First-principles data

We ran HSE06 on CdInPS (#160) and found that its energy of formation is -0.5 eV per atom.
We ran GGA-PBEsol on LuAgSSe (C2/m) and found that its energy of formation is -1.2 eV per atom.